{"formula": "orthorhombic CsInSb2As2", "sg": "C222_1, #20", "xc": "r2SCAN+rVV10", "density [g/cm3]": 4.97, "E_hull (compound itself excluded from the hull) [meV atom⁻¹]": 20, "E_coh per atom [eV atom⁻¹]": 2.87}